First-principles data

| Formula | System | Method | Remark | Result |
|---|---|---|---|---|
| Ti substituting for one W atom at a depth of 5.1 Å in Si-terminated tetragonal WSi2(112) | - | BEEF-vdW on rescaled rev-vdW-DF2 geometries | the same calculation in rev-vdW-DF2 missed its lab check on pure metals | formation energy of substitutional Ti on the W site (referenced to the elemental solids) -0.28 eV |
| Cu in place of one Si atom in the top plane of the Mo/Si-terminated tetragonal MoSi2(110) surface | - | RPBE on rescaled rev-vdW-DF2 geometries | the same calculation in rev-vdW-DF2 missed its lab check on pure metals | formation energy of substitutional Cu on the Si site (referenced to the elemental solids) 0.41 eV |
| Si in place of one Ni atom 0.7 Å below the Ni-terminated δ-Ni2Si(100) surface | axes b < a < c | rev-vdW-DF2 | this method missed its lab check on pure metals; the clean slab may be magnetic | E_sub (Si from Si(s), Ni to FM Ni(s)) 0.30 eV |
| substitutional Ru on one Al site 4.0 Å below the Al-terminated Al3Ti(110) surface | - | BEEF-vdW on rescaled rev-vdW-DF2 geometries | the same calculation in rev-vdW-DF2 missed its lab check on pure metals | formation energy of substitutional Ru on the Al site (referenced to the elemental solids) 0.73 eV |
| B in place of one W atom in the top plane of the W(110) surface | - | r²SCAN+rVV10 on rescaled rev-vdW-DF2 geometries | the same calculation in rev-vdW-DF2 missed its lab check on pure metals | substitution energy E_sub with BH3 gas minus 3/2 H2 as the B reservoir and solid W as the W reservoir 0.01 eV; ΔE_seg (this site minus the equivalent site at 4.4 Å depth) -1.84 eV |
| As in place of one Si atom in the top plane of the Si-terminated CoSi2(111) surface | - | r²SCAN+rVV10 on rescaled rev-vdW-DF2 geometries | the same calculation in rev-vdW-DF2 missed its lab check on pure metals; the thin clean slab is slightly more stable with its upper planes slid | substitution energy E_sub with AsH3 gas minus 3/2 H2 as the As reservoir and solid Si as the Si reservoir -1.28 eV; ΔE_seg (this site minus the equivalent site at 6.1 Å depth) -1.39 eV |
| one Si atom in Al(111) (substitutional site, top surface layer) | - | RPBE on rescaled rev-vdW-DF2 geometries | the same calculation in rev-vdW-DF2 missed its lab check on pure metals | formation energy of substitutional Si on the Al site (referenced to the elemental solids) 0.38 eV; ΔE_seg (this site minus the equivalent site at 4.7 Å depth) -0.10 eV |
| substitutional In on one Si site 3.1 Å below the Si-terminated PtSi(011) surface | unit cell with b < a < c | r²SCAN+rVV10 on rescaled rev-vdW-DF2 geometries | the same calculation in rev-vdW-DF2 missed its lab check on pure metals | substitution energy E_sub with InH3 gas minus 3/2 H2 as the In reservoir and solid Si as the Si reservoir -1.55 eV; ΔE_seg (this site minus the equivalent site at 5.1 Å depth) -0.04 eV |